Calculated properties

When the reaction Si-H* + SiMe3(OMe) → Si-SiMe3* + MeOH (ligand exchange on a hydrogen-ended surface) on Si(100)-2×1 with both atoms of every dimer capped by a single H (1.18 nm² supercell) is calculated with rev-vdW-DF2//r²SCAN+rVV10 (remark: not checked against measurements), the activation barrier (from the adsorbed state) is 1.88 eV, the transition-state energy (relative to the separated reactants) is 1.53 eV, the reverse barrier (from the adsorbed products) is 1.20 eV and the overall barrier (largest rise from any state to a later one, desorption included) is 1.88 eV.
We ran rev-vdW-DF2//r²SCAN+rVV10 on the etch step (*O)SiF3 + COF2(g) → *OCOF + SiF4(g) (COF2 breaking the last Si-O back bond; once the site has reacted with 2 HF) on α-cristobalite SiO2(101) with 4.9 F per nm² (1.63 nm² cell) (remark: r2SCAN+rVV10 missed its lab check on barriers) and found that its activation barrier (from the adsorbed state) is 2.08 eV, its transition-state energy (relative to the separated reactants) is 1.72 eV and its reverse barrier (from the adsorbed products) is 2.05 eV.
When the reaction N-H* + Mo(NtBu)2(NMe2)2 → N-Mo(NtBu)2(NMe2)* + HNMe2 (Mo(NtBu)2(NMe2)2 = bis(tert-butylimido)bis(dimethylamido)molybdenum) at a full inhibitor layer of acetic acid (bound by AcOH + NH2* → C2H3O2* + NH3; 4.3 per nm²) on a-Si₃N₄ slab terminated by NH₂ (4.3 nm⁻²) and NH (4.3 nm⁻²) (surface cell area 1.16 nm²) is calculated with HSE06-D3(BJ)//r²SCAN+rVV10 (remark: not checked against measurements; an unconfirmed saddle; crowded by its periodic images; its edge-sharing tetrahedra may be unusually reactive; one patch of a glass that a learned potential made; the slab has a lower form), the activation barrier (from the adsorbed state) is 2.40 eV.